DFT results

We ran r2SCAN on an O atom (bonded to 1 In, 1 Ga and 2 Zn; 3.78 Å from the defect) at an O vacancy (charge +2; the missing O was bonded to 1 In, 1 Ga and 2 Zn; nearest metals Ga at 2.0 Å, Zn at 2.1 Å, Zn at 2.2 Å, In at 2.4 Å and Ga at 3.5 Å) in amorphous InGaZnO4 (remark: such values missed their lab check; a learned potential made the glass; the sign means little, as η is near 1) and found that its NQCC C_Q for ¹⁷O is -2.31 MHz and its quadrupole asymmetry parameter η is 0.91.